First-principles data

With DFT (r2SCAN), we obtain for Cu<sub>3</sub>Pd<sub>2</sub> (space group C2/m, #12) a shear modulus of elasticity of 49 GPa and a tensile modulus of 134 GPa. Calculations on Tb<sub>5</sub>S<sub>7</sub> (space group C2/m, #12) with r2SCAN+rVV10 (remark: 4f moments left out) yield a net magnetic moment μ of 0.0 μ_B/atom. With r2SCAN+rVV10, we obtain for RuTeSe (space group P2<sub>1</sub>3, #198) a shear modulus of elasticity of 93 GPa and a tensile modulus of 227 GPa. Calculations on Y2ThRu6 (space group C2/c) with DFT (PBEsol) yield a net magnetic moment μ of 0.0 μ_B/atom. With hybrid DFT (HSE06), we obtain for TlPb6BiNiSi6O21 (space group R3c) a calculated minimum vertical gap between the valence and conduction bands of 3.69 eV. Calculations on Sn<sub>4</sub>Ag<sub>3</sub>KSi<sub>6</sub>As<sub>12</sub> (space group R3m, #160) (temperature: 300, bands: hse06, carriers: holes, doping: 19) with AMSET without the carriers' screening of phonons (r2SCAN's bands fitted to HSE06's, with spin-orbit coupling) yield a p-type carrier mobility at 300 K computed with AMSET of 110 cm²/(V s), a hole mobility μ<sub>h</sub> at 300 K along the second-highest-mobility axis (AMSET) of 71 cm²/(V s), a fraction of hole scattering due to polar phonons in the pure crystal at 300 K of 90 %, an intrinsic hole–polar-phonon scattering rate at 300 K of 25.3 per ps, an AMSET-calculated mobility at 300 K for a hole concentration of 10¹⁹ cm⁻³ of 74 cm²/(V s) and an AMSET electrical conductivity at 300 K for a hole concentration of 10¹⁹ cm⁻³ of 118 S/cm. Calculations on AlGa<sub>4</sub>Mg<sub>2</sub>(1 1 0) (space group I4/mmm, #139) with DFT (r2SCAN) yield a γ<sub>surf</sub> of 0.9 J m⁻². With DFT (r2SCAN), we obtain for CsCl-type AlCo(1 1 1) a γ<sub>surf</sub> of 2.6 J m⁻².